r²SCAN+rVV10 predicts that monoclinic Nb₃SeS₃ (P2₁/m, No. 11) has an enthalpy of formation of -1.25 eV per atom.
r2SCAN meta-GGA gives tetragonal Al₃Co₅ (P4/mmm, No. 123) a theoretical band-gap energy of 0.00 eV.
r2SCAN meta-GGA predicts that the (100) surface plane of tetragonal AlK₂HF₄ (P4/mmm, No. 123) has a surface energy of 0.32 J m-2.
r²SCANh predicts that GeSiS4 (I-4) has an εs of 7.3.
r2SCAN meta-GGA predicts that the (113) surface of Sr(N3)2 (Fddd) has a surface energy of 0.31 J m-2.
Boltzmann equation in PET-OMat, on a structure that the potential relaxed and DFT didn't predicts that clinopyroxene MnSrGe₂O₆ (temperature: 300) (remark: without scattering by spins) has an orientationally averaged κph at T = 300 K from the BTE with MLIP force constants of 3.50 W m⁻¹ K⁻¹, a MLIP-BTE lattice thermal conductivity κL in the best-conducting direction at 300 K of 4.17 W m⁻¹ K⁻¹, a lattice contribution to the thermal conductivity at 300 K, minimized over direction (Boltzmann equation, ML interatomic potential) of 3.08 W m⁻¹ K⁻¹, a highest-to-lowest directional ratio of lattice thermal conductivity κl at 300 K obtained by solving the BTE with a machine learning potential (MLP) of 1.35, an orientation-averaged phonon thermal conductivity at 300 K excluding phonon-isotope scattering (BTE with MLIP force constants) of 3.51 W m⁻¹ K⁻¹ and a κL along a at 300 K (MLIP, BTE) of 3.24 W m⁻¹ K⁻¹.
r2SCAN meta-GGA gives monoclinic ordered PtIn₀.₅Ga₀.₅ (P2₁/m, No. 11) a magnetization M of 0.00 μB per atom.
r2SCAN meta-GGA predicts that orthorhombic GaCaP (Cmcm, No. 63) (temperature: 300) has a proportion of heat-carrying phonon scattering due to four-phonon interactions in an r2SCAN BTE calculation at 300 K of 4.5 % and a phonon mean free path at which the normalized cumulative κL reaches 0.5 (BTE with r2SCAN, T = 300 K) of 33.1 nm.
GGA-PBEsol gives orthorhombic Hf₃B₃C (Cmcm, No. 63) an enthalpy of formation of -0.96 eV per atom.
G₀W₀@r²SCAN gives GaTi₄C₃ MAX phase a τe at 2 eV (G₀W₀) of 9.2 fs, an inelastic mean free path (IMFP) of 2 eV electrons from G₀W₀ of 2.5 nm, an inelastic mean free path (IMFP) of 5 eV electrons from G₀W₀ of 0.5 nm, an inelastic lifetime τ of 2 eV holes in the G0W0 approximation of 12.5 fs and a hole IMFP at 2 eV (G0W0) of 4.3 nm.
r²SCAN+rVV10 predicts that orthorhombic Au₃Sr₂As (Imm2, No. 44) has an enthalpy of formation of -0.87 eV per atom.
HSE06 hybrid DFT predicts that triclinic PtCuF₆ (P-1, No. 2) has a theoretical band-gap energy of 3.14 eV.
r²SCAN+U gives triclinic V₂NiTe₂O₁₀ (P-1, No. 2) an enthalpy of formation of -1.74 eV per atom.
r2SCAN meta-GGA predicts that tetragonal HgNa₂SiTe₄ (I-4, No. 82) has an enthalpy of formation of -0.53 eV per atom.
r2SCAN meta-GGA predicts that tetragonal VPtO₄ (I4₁md, No. 109) has an enthalpy of formation of -1.65 eV per atom.
r²SCAN's bands fitted to HSE06's (with spin-orbit coupling) gives chalcopyrite InCuTe₂ an E_CBM − E_VBM of the bands used (HSE06+SOC) of 0.81 eV.